Calculated properties

Task: estimate the optB88-vdW//rev-vdW-DF2 result for *SiHN(CH3)2 → *SiN(CH3)2 + *H on TaSi2(10-12) (Si-terminated) (remark: not checked against measurements).
Answer: surface reaction energy ΔE, each adsorbate in its own cell -0.06 eV

Task: estimate the rev-vdW-DF2//r2SCAN+rVV10 result for the reaction MoCl5 → MoCl4* + Cl* at a full inhibitor layer of acetylacetone (enol) (bound by Hacac → C5H7O2* + ½ H2; 2.4 per nm²) on bare platinum(111) (surface cell area 1.67 nm²) (remark: not checked against measurements; a surface atom is drawn up, over an unknown barrier; the inhibitors move aside, over an unknown barrier).
Answer: reaction energy before product desorption, relative to the separated reactants 0.73 eV

Q: What does optB88-vdW//rev-vdW-DF2 give for the dissociation of adsorbed SiHF2 into adsorbed SiHF and F on Mo/Si-terminated tetragonal MoSi2(110) (remark: not checked against measurements)?
A: The surface reaction energy ΔE, each adsorbate in its own cell is 0.35 eV.

Q: What does optB88-vdW//rev-vdW-DF2 give for N(CH3)2* → CH3NCH2* + H* on Al/Ni-terminated NiAl(110) (remark: not checked against measurements)?
A: The surface reaction energy ΔE, each adsorbate in its own cell is 0.27 eV.

Task: estimate the r2SCAN+rVV10//rev-vdW-DF2 result for the reaction CCHCHCHC* → CHCHCHC* + C* on Si-terminated ZrSi2(021) (axes c < a < b) (remark: not checked against measurements).
Answer: surface reaction energy ΔE, each adsorbate in its own cell -0.61 eV

Q: What does optB88-vdW//rev-vdW-DF2 give for *Al(CH3)2F → *Al(CH3)2 + *F over Mo(111) (remark: this method puts whole depositions too far uphill)?
A: The surface reaction energy ΔE, each adsorbate in its own cell is 0.57 eV.

Q: What does optB88-vdW//rev-vdW-DF2 give for Ta(CH3)I4(a) + H(a) → TaI4(a) + CH4(a) on Al3Ta(110) (Al-terminated) (remark: this method puts whole depositions too far uphill)?
A: The surface reaction energy ΔE, each adsorbate in its own cell is -1.49 eV.

Q: What does optB88-vdW//rev-vdW-DF2 give for the elementary step Co(NO)* + * → Co* + NO* on Co(0001) (remark: this method puts whole depositions too far uphill; a ligand is bound by another atom than usual)?
A: The surface reaction energy ΔE, each adsorbate in its own cell is -0.06 eV.

Task: estimate the PBE0-D3(BJ) on r2SCAN+rVV10 geometries result for the reaction Si-O + H2O → Si-OH + H-O of one molecule with one Si-O bond in non-crystalline La2Si2O7 (lowest identified by screening such bonds) (remark: the same calculation in r2SCAN+rVV10 missed its lab check on reaction energies; a learned potential made the glass; the search is unsure in glasses with a metal).
Answer: energy of reaction from the separated gas molecule and glass, negative when energetically favored -1.24 eV

Task: estimate the r2SCAN+rVV10 result for the etch step *WBr + *Br → WBr2(g) (the W is an adatom, and takes Br from the terrace) on W(110) with 3.5 Br per nm² on its terrace (1.13 nm² cell) (remark: not checked against measurements; the open-shell product is less sure).
Answer: net reaction energy after product desorption 6.97 eV and product desorption energy 7.04 eV

Q: What does r2SCAN+rVV10//rev-vdW-DF2 give for the reaction Al(iPr-amd)(CH3)2* → Al(CH3)2* + iPr-amd* on Cu(111) (iPr-amd: N,N'-diisopropylacetamidinate) (remark: this method puts whole depositions too far uphill)?
A: The surface reaction energy ΔE, each adsorbate in its own cell is 0.55 eV.

Q: What does r2SCAN+rVV10//rev-vdW-DF2 give for *SiFN(CH3)2 → *SiN(CH3)2 + *F on Mo3Si(110) (Si-terminated) (remark: not checked against measurements)?
A: The surface reaction energy ΔE, each adsorbate in its own cell is 0.46 eV.

Q: What does ωB97M-V//r2SCAN+rVV10 give for the reaction [C4H10O3P]H* + HfCl4 → [C4H10O3P]HfCl3* + HCl at a full inhibitor layer of butylphosphonic acid (bound by BuPO3H2 + OH* → PC4H10O3* + H2O; 3.3 per nm²) on amorphous HfO2 with 6.7 OH per nm² (1.19 nm² cell) (remark: not checked against measurements; one patch of a glass that a learned potential made)?
A: The reaction energy before product desorption, relative to the separated reactants is -1.07 eV.

Q: What does RPBE//rev-vdW-DF2 give for the reaction CHOH* → COH* + H* on Co/Si-terminated CoSi(100) (remark: not checked against measurements)?
A: The surface reaction energy ΔE, each adsorbate in its own cell is 0.48 eV.

Task: estimate the optB88-vdW//rev-vdW-DF2 result for Al(C2H5)3Cl* → Al(C2H5)2Cl* + C2H5* on Al/Co-terminated CoAl(110) (remark: this method puts whole depositions too far uphill).
Answer: surface reaction energy ΔE, each adsorbate in its own cell -0.73 eV

Task: estimate the rev-vdW-DF2 result for the reaction NH3* + F* → NH2* + HF* on Al/Rh-terminated RhAl(110) (remark: not checked against measurements).
Answer: surface reaction energy ΔE, each adsorbate in its own cell 0.96 eV

Task: estimate the optB88-vdW//rev-vdW-DF2 result for the loss of fluorine from Al(CH3CH(CH2)CH3)2F* to form Al(CH3CH(CH2)CH3)2* and F* on aluminum-terminated Al3Ti(110) (remark: this method puts whole depositions too far uphill).
Answer: surface reaction energy ΔE, each adsorbate in its own cell 0.34 eV

Task: estimate the optB88-vdW//r2SCAN+rVV10 result for the reaction O-H* + Mo(MeCp)(CO)2(NO) → O-Mo(CO)2(NO)* + MeCpH (Mo(MeCp)(CO)2(NO) = dicarbonyl(methylcyclopentadienyl)(nitrosyl)molybdenum) on amorphous Al2O3 with 7.2 OH per 100 Å² of surface (surface cell area 1.11 nm²) (remark: not checked against measurements; one patch of a glass that a learned potential made; the slab has a lower form).
Answer: reaction energy before product desorption, relative to the separated reactants -0.33 eV, reaction energy to the fully separated products, referenced to the separated reactants 0.52 eV, reaction energy including product desorption, relative to the separated reactants, with the surface annealed 0.28 eV and desorption energy of the gaseous by-product 0.85 eV

Q: What does r2SCAN+rVV10//rev-vdW-DF2 give for *CH3C → *CH2C + *H on CoSi2(111) (Si-terminated) (remark: not checked against measurements)?
A: The surface reaction energy ΔE, each adsorbate in its own cell is 0.00 eV.

Q: What does optB88-vdW//rev-vdW-DF2 give for the OH* ⟶ H* + O* dissociation on the Si-terminated (111) facet of TiSi2 (C54 phase) (remark: not checked against measurements)?
A: The surface reaction energy ΔE, each adsorbate in its own cell is -0.59 eV.

Q: What does optB88-vdW//r2SCAN+rVV10 give for the reaction MoCl5 → MoCl4* + Cl* at a full inhibitor layer of butanethiol (bound by BuSH → C4H9S* + ½ H2; 5.6 per nm²), less one molecule per cell, on bare TiN(100) surface (surface cell area 1.78 nm²) (remark: not checked against measurements; other bonds change too; the inhibitors move aside, over an unknown barrier; the reference layer relaxed to a lower form)?
A: The reaction energy before product desorption, relative to the separated reactants is -2.41 eV.

Task: estimate the optB88-vdW//rev-vdW-DF2 result for the reaction RhO(Cp)* → RhO* + (Cp)* on Rh(111) (remark: this method puts whole depositions too far uphill).
Answer: surface reaction energy ΔE, each adsorbate in its own cell 0.15 eV

Task: estimate the rev-vdW-DF2 result for the surface reaction CH2CCHC(CH2)O* → CH2CCHCCH2* + O* on the Si-terminated PtSi(011) surface (axes b < a < c) (remark: not checked against measurements; the surface itself rearranges).
Answer: surface reaction energy ΔE, each adsorbate in its own cell 0.40 eV

Q: What does RPBE//rev-vdW-DF2 give for the reaction (MeCp)* → cyclo[C(CH2)CHCHCHCH]* + H* on Ir(211) (remark: not checked against measurements)?
A: The surface reaction energy ΔE, each adsorbate in its own cell is -0.28 eV.